Relaxed structures from a DFT study of an ordered monolayer of the phosphonic acid C11H25O3P (R-PO(OH)2 → RPO3H* + H*, R = undecyl, H* on a surface anion) on bare AlN(10-10)

They can include metastable forms, forms that only their symmetry keeps from distorting, and reference structures, such as a clean host or a free molecule. Many lattices were held, and may come from another functional. Learned potentials proposed many of the starting structures, and made any amorphous part.

A slab (40 Al, 22 C, 50 H, 40 N, 6 O and 2 P atoms), relaxed in rev-vdW-DF2 with the first 40 atoms held:
160
Lattice="-1.9475 10.235 0 -7.8182 1.4622 0 0 0 48" pbc="T T F"
N -2.256 0.931 1
N -7.336 3.856 1
N -4.598 5.318 1
N -1.861 6.78 1
N -6.941 9.704 1
Al -6.512 2.313 1.201
Al -3.774 3.775 1.201
Al -1.037 5.237 1.201
Al -6.117 8.161 1.201
Al -3.379 9.623 1.201
Al -1.162 2.178 1.763
N -4.794 2.39 1.84
N -2.057 3.852 1.84
Al -6.243 5.102 1.763
Al -3.505 6.564 1.763
N -7.137 6.777 1.84
N -4.399 8.239 1.84
Al -8.585 9.489 1.763
Al -5.847 10.951 1.763
N -9.48 11.163 1.84
N -0.898 1.683 3.64
N -5.979 4.608 3.64
N -3.241 6.07 3.64
N -8.321 8.994 3.64
N -5.583 10.456 3.64
Al -0.01 0.019 3.68
Al -5.09 2.944 3.68
Al -2.352 4.406 3.68
Al -7.433 7.33 3.68
Al -4.695 8.792 3.68
Al -2.541 1.465 4.512
N -6.175 1.681 4.535
N -3.437 3.143 4.535
Al -7.621 4.389 4.512
Al -4.884 5.851 4.512
N -8.517 6.067 4.535
Al -2.146 7.314 4.512
N -5.78 7.529 4.535
N -3.042 8.991 4.535
Al -7.226 10.238 4.512
N -2.27 0.952 6.326
Al -3.718 3.669 6.34
N -7.341 3.878 6.33
N -4.622 5.34 6.329
Al -8.79 6.585 6.345
N -1.869 6.798 6.325
Al -6.062 8.05 6.345
Al -3.323 9.515 6.342
Al -6.451 2.197 6.355
N -6.955 9.732 6.352
Al -3.9 0.755 7.237
Al -1.169 2.197 7.226
N -2.066 3.873 7.23
Al -3.522 6.586 7.211
N -4.419 8.266 7.244
Al -8.615 9.508 7.232
N -9.506 11.178 7.243
N -4.797 2.429 7.253
Al -6.253 5.11 7.259
N -7.145 6.8 7.263
N -0.906 1.687 9.004
Al -2.359 4.404 9.018
N -3.243 6.066 8.984
Al -4.678 8.774 9.046
Al -7.806 1.502 9.072
Al -5.124 2.925 9.089
N -5.993 4.609 9.09
Al -7.417 7.31 9.066
N -8.318 8.965 9.078
N -5.556 10.445 9.083
Al -7.291 10.363 9.712
N -6.179 1.673 9.882
N -3.424 3.125 9.904
Al -4.854 5.827 9.944
N -8.517 6.047 9.889
Al -2.165 7.28 9.949
N -5.76 7.504 9.928
N -3.022 8.96 9.892
Al -2.5 1.474 9.981
Al -7.645 4.346 9.989
H -3.583 3.454 10.874
H -8.711 6.333 10.865
H -5.766 7.761 10.936
H -3.227 9.2 10.882
O -2.049 1.064 11.621
O -4.347 5.422 11.587
O -2.106 6.646 11.6
O -7.766 3.968 11.683
H -9.405 11.495 12.32
P -3.481 6.48 12.418
O -4.195 7.798 12.51
P -0.974 1.724 12.613
C -7.818 1.794 13.219
H -7.216 10.917 13.333
O -1.601 2.587 13.647
H -6.063 3.031 13.565
H -8.218 6.974 13.61
H -2.694 4.647 13.735
H -2.62 9.881 13.762
C -3.049 5.673 13.95
C -6.61 2.213 14.069
C -7.608 11.272 14.311
H -2.031 7.54 14.403
H -3.997 5.587 14.504
H -5.12 10.021 14.518
C -8.384 7.403 14.617
C -1.997 6.487 14.732
H -7.663 8.235 14.717
H -8.184 10.425 14.729
H -3.876 2.169 14.806
H -6.373 5.368 14.779
H -6.962 2.618 15.035
C -4.485 1.352 15.236
C -5.531 10.376 15.483
H -0.9 4.012 15.55
C -6.605 5.928 15.707
C -8.071 6.358 15.689
H -5.962 6.832 15.691
H -3.112 9.069 15.727
H -2.287 6.502 15.795
H -6.142 9.539 15.877
H -1.823 1.251 16.056
H -4.881 1.719 16.204
H -4.4 4.233 16.193
C -4.383 10.655 16.455
H -8.322 6.792 16.677
C -3.497 9.431 16.699
H -8.814 9.653 16.818
H -6.817 4.135 16.907
C -6.251 5.087 16.934
C -4.758 4.795 17.076
H -4.204 5.756 17.078
H -4.114 8.602 17.101
H -7.602 1.775 17.267
H -2.849 0.77 17.422
H -2.501 3.311 17.556
C -2.32 9.688 17.643
H -6.599 5.618 17.842
C -9.213 9.943 17.808
H -6.731 8.641 17.921
H -1.985 7.612 18.164
H -4.915 3.033 18.319
C -4.394 4.01 18.335
H -7.441 11.032 18.387
C -2.89 3.784 18.478
H -2.381 4.766 18.55
H -2.705 9.995 18.635
C -8.037 10.178 18.757
H -0.56 2.299 18.92
C -7.136 8.95 18.899
H -4.777 4.543 19.227
H -7.696 8.093 19.31
H -2.982 1.935 19.591
H -6.282 9.146 19.567
C -2.502 2.928 19.684
H -8.42 10.479 19.749
C -0.99 2.759 19.824
H -8.314 5.196 19.964
H -2.916 3.381 20.603
H -0.726 2.122 20.683
